Simulation summary

harmonic transition-state theory on rev-vdW-DF2 gives cyclo[CH(O)CH2CHCHCHCH]* + * → cyclo[CH(O)CHCHCHCHCH]* + H* over Rh(111) (remark: this method missed its lab check on barriers; the saddle is mainly another motion than the bond's breaking) a log10 of the forward rate constant in s⁻¹ at 200 °C of 9.4, a log10 of the forward rate constant in s⁻¹ at 300 °C of 10.0, a log10 of the forward rate constant in s⁻¹ at 400 °C of 10.5 and a log10 of the site-normalized backward rate constant in s⁻¹ at unit coverages, 300 °C of 4.0. r²SCAN+rVV10 gives a freestanding ZrO2 membrane with (-111) faces and 6 cation layers, derived from the monoclinic P21/c polymorph (clean film with 1 Sr on the Zr sublattice and 1 O vacancy per cell (A = 44 Å²), Sr in the cation layer nearest the vacuum) (remark: this method missed its lab check) a segregation energy from the film's middle (negative if favorable) of -2.407 eV per Sr. LAK on r²SCAN geometries gives a Ga atom (neighbours O at 1.90, 1.91, 1.95 and 2.04 Å; H at 1.58 Å; nearest metal Ga at 2.81 Å; 1.58 Å from the defect) at interstitial H (charge -1; as H on metal; nearest metals Ga at 1.6 Å, Zn at 2.0 Å, Zn at 2.4 Å, Ga at 3.1 Å and Zn at 3.1 Å) in amorphous phase of InGaZnO4 (3 K/ps quench) (remark: such values missed their lab check; a learned potential made the glass; usually not the lowest form at this charge; the sign means little, as η is near 1) a ⁷¹Ga QCC (C_Q) of -27.2 MHz and a η (EFG) of 0.92. r²SCAN ΔSCF on r²SCAN+rVV10 geometries gives an N atom (bonded to 2 N, and to Si of the surface) of intact adsorbed benzotriazole on pristine C54 TiSi2(001) (at a coverage of 0.64/nm²) (remark: not checked against measurements; the thin slab distorts; the surface is metastable, as it has a lower form) a core-level N 1s binding-energy shift (relative to N bonded to 2 N in gaseous benzotriazole, after adding the adsorbate-free surface's work function) of -2.83 eV, an initial-state part of the N 1s shift (relative to N bonded to 2 N in gaseous benzotriazole, after adding the adsorbate-free surface's work function) of 0.07 eV and a final-state (screening) part of the N 1s shift (relative to N bonded to 2 N in gaseous benzotriazole, after adding the adsorbate-free surface's work function) of -2.90 eV. r²SCAN+rVV10 predicts that MoCl5 adsorbed on a full inhibitor layer of ethanol (bound by EtOH → C2H5O* + ½ H2; 4.2 per nm²), less one molecule per cell, on Pt (111), bare (simulation cell cross-section 1.67 nm²) (remark: not checked against measurements) has a molecular adsorption energy (negative if bound) of -1.86 eV. harmonic transition-state theory on RPBE//rev-vdW-DF2 gives the reaction NH3* → NH2* + H* on Mo(110) precovered with 1.7 PhEt per nm² (1.75 nm² cell, PhEt: ethylbenzene) (remark: the search may have missed a lower arrangement of the layer) a log10 of the forward rate constant in s⁻¹ at 200 °C of 5.8, a log10 of the forward rate constant in s⁻¹ at 300 °C of 6.9, a log10 of the forward rate constant in s⁻¹ at 400 °C of 7.7 and a log10 of the site-normalized backward rate constant in s⁻¹ at unit coverages, 300 °C of 0.4. PBE0-D3(BJ) gives the gas-phase reaction GaCl2(acac) → GaCl(acac) + Cl (acac: acetylacetonato) an interatomic distance from gallium to the chlorine atom of the leaving ligand in the reactant of 2.130 Å, an overall Wiberg-Mayer bond order between the leaving ligand and the rest of the complex of 0.93, a reciprocal of the compliance constant of the bond that breaks of 237 N/m, an atoms-in-molecules (AIM) charge on the leaving ligand in the reactant of -0.60 e and an electronic dissociation energy with fragments kept at their geometries in the reactant of 445 kJ/mol. transition-state theory on ωB97M-V//r²SCAN+rVV10 predicts that MoO2Cl2 adsorbed on a full inhibitor layer of butylphosphonic acid (bound by BuPO3H2 + OH* → PC4H10O3* + H2O; 5.4 per nm²), less one molecule per cell, on amorphous Al2O3 surface with an OH density of 7.2 nm⁻² (simulation cell cross-section 1.11 nm²) (remark: not checked against measurements; one patch of a glass that a learned potential made; the reference layer relaxed to a lower form; the slab has a lower form; with estimated vibrations) has an Arrhenius activation energy of molecular desorption at 400 °C of 1.28 eV, a base-10 logarithm of the rate constant for desorption of the intact molecule in s⁻¹ at 250 °C of 6.1, a base-10 logarithm of the rate constant for desorption of the intact molecule in s⁻¹ at 400 °C of 8.8 and a base-10 logarithm of the rate constant for desorption of the intact molecule in s⁻¹ at 550 °C of 10.6. LAK on r²SCAN geometries gives β-Ga2O3 (space group C2/m) doped with 1.6×10²¹ cm⁻³ Hf (4.17% substitution on the Ga sublattice) (ordered neutral dopants, site CN = 6 (O neighbors), undoped-host lattice (r2SCAN), site sym. m, w/o SOC) (remark: not checked against measurements) a valence-band shift ΔEv relative to the undoped crystal, aligned at the host cores of -0.067 eV, a VBM spectral weight of 94 %, a Hf-projected weight of the valence-band edge of 0.0 %, a CBM shift upon doping, with host-core alignment of 0.051 eV, a spectral weight retained by the conduction band edge of 98 % and a Hf character at the bottom of the conduction band of 1.1 %. HSE06 (relaxed in HSE06) + transition-state theory with r²SCAN prefactors predicts that V_O in amorphous In-Ga-Zn-O (In:Ga:Zn = 10:1:1 at. ratio) (independent structural model 1 with 177 atoms) (remark: a learned potential made the glass; not checked against measurements) has a log₁₀ Dq (cm² s⁻¹), q = +2, at 100 °C of -18.9, a log₁₀ Dq (cm² s⁻¹), q = +2, at 200 °C of -15.1, a log₁₀ Dq (cm² s⁻¹), q = +2, at 300 °C of -12.7 and a log₁₀ Dq (cm² s⁻¹), q = +2, at 400 °C of -11.0. harmonic transition-state theory on optB88-vdW//rev-vdW-DF2 predicts that Ru(CH3NC(CH3)NCH2)* → Ru* + CH3NC(CH3)NCH2* on Ru(0001) (remark: the same calculation in rev-vdW-DF2 missed its lab check on barriers) has a log10 of the forward rate constant in s⁻¹ at 200 °C of 7.4, a log10 of the forward rate constant in s⁻¹ at 300 °C of 8.3, a log10 of the forward rate constant in s⁻¹ at 400 °C of 8.9 and a log10 of the site-normalized backward rate constant in s⁻¹ at unit coverages, 300 °C of 6.2. RPBE//r²SCAN+rVV10 gives the reaction La(SCH3)* + 2 F* → La vacancy + LaF2(SCH3)(g) at a top La atom (originally bonded to 9 F) on (0001) LaF3 (1.33 nm^2 surface supercell) (remark: not checked against measurements) an etch product desorption energy of 3.07 eV. ωB97M-V/SMD//B3LYP-D4 with no outer waters predicts that the [SnF3(H2O)3]⁺ cation in water (singlet with an octahedral ligand arrangement) has an intrinsic atomic orbital (IAO) charge of the Sn atom of 2.18 e, a ⟨q_IAO⟩ of the F ligands of -0.64 e, an average intrinsic atomic orbital (IAO) charge per coordinated water molecule of 0.25 e and a most positive H atomic charge (IAO) of 0.465 e. PBEsol (partly with r²SCAN force constants) + T-matrix and Boltzmann transport predicts that La_{Si} in 3C-carborundum in F-43m (charge-neutral paramagnetic centers with 1 unpaired electron, N_def = 1×10^20 cm^-3) (remark: the same calculation in r2SCAN missed its lab check; leaves out scattering by the defect's spin or reorientation; may not be converged in the phonon mesh; from a small supercell, whose images affect the defect strongly; sensitive to a small gap between the defect's levels) has a phonon thermal conductivity kph at 300 K for a Casimir length of 20 nm of 28.9 W/m-K, a phonon thermal conductivity kph at 300 K for a Casimir length of 100 nm of 61.6 W/m-K and a phonon thermal conductivity kph at 300 K for a Casimir length of 1000 nm of 90.8 W/m-K. ωB97M-V//ωB97X-D3(BJ) gives the gas-phase dissociative electron attachment e⁻ + SnCl3(OSiMe3) → SnCl2(OSiMe3)⁻ + Cl (remark: not checked against measurements) a thermochemical reaction threshold ΔE(0 K) of -0.32 eV. transition-state theory on rev-vdW-DF2//r²SCAN+rVV10 predicts that tricarbonyl(trimethylenemethane)ruthenium adsorbed on a full inhibitor layer of bis(dimethylamino)dimethylsilane (bound by SiMe2(NMe2)2 + H* → SiC4H12N* + C2H7N; 1.4 per nm²), less one molecule per cell, on native copper oxide modeled as Cu2O(100) with 5.6 bridging OH nm⁻² (A = 1.43 nm², P = 10 Pa) (remark: not checked against measurements; with estimated vibrations) has a log10 θeq of the intact molecule at 250 °C, neglecting reactions of -9.0.